formula & system & method & remark & isotropic ²⁹Si hyperfine coupling a [MHz] & axial ²⁹Si hyperfine coupling b (A∥ = a + 2b) [MHz] \\
\hline
c-Si & Cd$_\text{Si}$ center, charge +1, spin 3/2, about Td symmetry, nucleus: Si with 4 Si at 2.35 to 2.36 Å, 9.73 Å from the atom with the most spin, mean of 12 alike & r2SCAN on HSE06 geometries & the isotropic part lacks core polarization & -0.88 & -0.52 \\